Simulation summary

With HSE06 ΔSCF on r2SCAN geometries, we obtain for a Ga atom (neighbours O at 1.86, 1.93, 1.94 and 2.10 Å; H at 1.74 Å; nearest metal Zn at 3.14 Å; 1.74 Å from the defect) at interstitial H (charge -1; as H on metal; nearest metals Ga at 1.7 Å, Zn at 1.8 Å, Zn at 2.1 Å, Zn at 3.3 Å and Ga at 3.7 Å) in low-density amorphous structure of InGaZnO4 at 5.53 grams per cubic centimetre (remark: not checked against measurements; a learned potential made the glass; usually not the lowest form at this charge; includes a lasting rearrangement of the glass; without the cell's charged background, about 0.2 eV higher per unit of positive charge) a Ga 2p XPS binding energy shift vs. the mean over Ga atoms in the defect-free film of -0.23 eV.
Calculations on a Ga atom (neighbours O at 1.87, 1.87 and 1.92 Å; H at 1.56 Å; nearest metal Ga at 2.85 Å; 1.56 Å from the defect) at an O vacancy holding one H (charge -1; as H on metal; the missing O was bonded to 3 Ga; nearest metals Ga at 1.5 Å, Ga at 1.7 Å, Ga at 2.2 Å, Ga at 2.9 Å and Ga at 3.4 Å) in amorphous Ga2O3 with LAK ΔSCF on r2SCAN geometries (remark: not checked against measurements; a learned potential made the glass; metals trap two of the electrons, and in HSE06 such forms are almost never as stable as charge +1; includes a lasting rearrangement of the glass; without the cell's charged background, about 0.2 eV higher per unit of positive charge) yield a Ga 2p XPS binding energy shift vs. the mean over Ga atoms in the defect-free film of -0.39 eV.